zinc-blende ZnS, silicon at an interstitial site; DD-RSH-CAM (remark: a lower state may be missing; the guest may have taken a host atom's site; this method missed its lab check); ε(0/2+) − E_v: 2.52 eV; E_c − ε(0/2+): 1.58 eV
α-Al2O3 (R-3c), La on Al's site next to interstitial H, charge 0, spin 1/2, about C1 symmetry, nucleus: O with 4 Al at 1.85 to 1.98 Å and 1 H at 2.08 Å, 2.08 Å from the atom with the most spin; HSE06 (remark: this charge is never the stable one); site-projected net spin of p character (PAW sphere): 0.037 electrons
Ru at the coincidence interface of Rh(111) with N-terminated WC-type TaN(0001), one solute atom per 1.00 nm², matched at 16:13 surface cells, rotated by 13.9°, TaN strained by 1.5% and 1.5%; r²SCAN (remark: not checked against measurements; an idealized interface, with no sites tried inside the TaN; the host has moments that may be an artifact; the fracture surfaces are metastable); free-surface segregation energy of a solute from a substitutional site in bulk Rh to the TaN fracture surface (negative if bound): 0.91 eV
the reaction CHCHCCHCH* → CHCHCCH* + CH* on Ir(100); harmonic transition-state theory on RPBE//rev-vdW-DF2; log10 k_fwd (s⁻¹) at 200 °C: -1.5; log10 k_fwd (s⁻¹) at 300 °C: 1.1; log10 k_fwd (s⁻¹) at 400 °C: 2.9; log10(k_rev/s⁻¹) at 300 °C, per site at unit coverages: -1.1
hydroxylated α-cristobalite SiO2(101) with 4.9 single silanols per nm², reaction O-Co(C5H5)* + HCOOH → O-Co(O2CH)* + CpH (co-reactant's ligand exchange; following O-H* + CoCp2 → O-Co(C5H5)* + CpH; the grafted Co is bonded to one O and one OH of the surface), 1.63 nm² slab cell; rev-vdW-DF2//r2SCAN+rVV10 (remark: r2SCAN+rVV10 missed its lab check on barriers; a lower path may exist; a spin crossing wasn't calculated; its electronic state is in doubt; the reference surface isn't in its lowest form); barrier height referenced to the adsorbed state: 1.19 eV; transition-state energy relative to the separated reactants: 0.16 eV; overall reaction barrier, maximum energy rise from any state to a subsequent state, including product desorption: 1.58 eV
amorphous phase of In-Ga-Zn-O with 4:1:1 cation stoichiometry, O atom (bonded to 3 In and 1 Ga; 2.75 Å from the defect) at interstitial H (charge +1; as a hydroxyl; nearest metals In at 2.5 Å, In at 2.6 Å, In at 2.6 Å, In at 2.7 Å and Ga at 2.8 Å); r²SCAN (remark: not checked against measurements; a learned potential made the glass; without the cell's charged background, about 0.2 eV higher per unit of positive charge; with the core hole its sign may differ); initial-state contribution to the O 1s binding energy shift from the average over O atoms in the defect-free film: 0.32 eV; O 1s BE shift (initial state only, same atom, defective minus pristine): 0.07 eV
rhodium aluminide (Pm-3m, No. 221), Cd impurity, rich limits from the elemental reference phases or the onset of spontaneous vacancy formation, neglecting secondary compound phases; optB86b-vdW on r2SCAN geometries (remark: the same calculation in r2SCAN missed its lab check; may not be converged with the cell's size; this route is in doubt); Q (V_Rh mechanism, equilibrium, Rh-rich, from the most stable site): 8.47 eV; activation energy for Rh-vacancy-mediated diffusion at equilibrium under Al-rich conditions, referenced to the most stable site: 3.27 eV
shorted metal-ferroelectric-metal structure of Pca2_1 Hf0.5Zr0.5O2(001) with Ti-terminated TiN(111) as top and bottom electrodes, 8 cation layers, ordered alloy, rock-salt TiN pseudomorphic to the film, abrupt, single domain, P = 0 for cubic fluorite, electrode metal of the first plane at the top interface substituted by W, P pointing at the top interface; TASK on r2SCAN+rVV10 geometries (remark: the same calculation in HSE06 missed its lab check); electron barrier height for polarization directed away from the interface: 1.23 eV; E_C − E_F at the interface that the polarisation points towards: 1.94 eV; hole barrier height for polarization directed away from the interface: 4.12 eV; hole barrier Φ_h at the interface with positive bound polarization charge: 3.40 eV